Computed values

* Pt4Ti, (001) film, about 14 Å thick (on the ordered crystal's own axes), with Au for the outermost Pt: OFR2 work function 5.17 eV
* AgAlZr, (001) film, about 11 Å thick (on the ordered crystal's own axes): HISS+SOC density of states within about 0.2 eV of the Fermi level 0.403 states/eV per atom
* (10-10)-oriented hexagonal NbV2 surface (space group P6_3/mmc), 4.4 Å film: r2SCAN+SOC (remark: doubtful: it includes the strain energy of another functional's geometry) surface energy 2.82 J/m2
* orthorhombic CsLi4RbSb2 (space group Pmm2): HISS calculated widest gap near the Fermi level 1.546 eV, calculated gap between filled and empty levels 1.546 eV
* monoclinic As16Li18Se2Th9 (space group C2/m), middle pair: HSE06 calculated widest gap near the Fermi level 1.383 eV, calculated gap between filled and empty levels 0.000 eV
* orthorhombic Al5Cr2V2 (space group Immm): PBEsol+SOC density of states within about 0.4 eV of the Fermi level 0.869 states/eV per atom, largest spin moment on one atom 1.125 μB, largest orbital moment on one atom, in size 0.003 μB
* MoNiSi (space group Pnma), (100) surface, 11.9 Å film: r2SCAN+rVV10 (remark: doubtful: it includes the strain energy of another functional's geometry) surface energy 3.35 J/m2
* Si4Sr5, (010) film, about 7 Å thick, with Ba for the outermost Sr: r²SCAN density of states within about 0.2 eV of the Fermi level 0.701 states/eV per atom
* rhombohedral GeInTe (space group R-3m), Pb_In defect, 1 in 8: HSE06+D3(BJ) calculated gap between filled and empty levels 0.000 eV
* SrMnSi, (100) film, about 10 Å thick (on the ordered crystal's own axes), with La for the outermost Sr: HSE06 density of states within about 0.2 eV of the Fermi level 0.363 states/eV per atom, spin polarisation near the Fermi level -18.77 %, largest spin moment on one atom 3.322 μB
* dittmarite-type CoH2KO5P, neutral V_H defect, 40-atom cell, from the pure elements: PBEsol formation energy 1.28 eV
* trigonal Ba3PoSe2 (space group P-3m1), neutral H_i defect, 24-atom cell, from the pure elements: r²SCAN formation energy 1.68 eV